We ran r²SCAN on Ta-site Cr (Cr_Ta) in B-tantalum(V) oxide in C2/c, No. 15 and found that its Q_Bader(Cr), q = +1 is 2.29 e, its Q_Bader(Cr), q = 0 is 2.22 e, its Q_Bader(Cr), q = -1 is 2.10 e and its Q_Bader(Cr), q = -2 is 1.93 e. We ran r²SCAN on Cr at an interstitial site (Cr_i) in t-zirconium oxide (remark: this charge state isn't settled) and found that its Q_Bader(Cr), q = 0 is 0.98 e.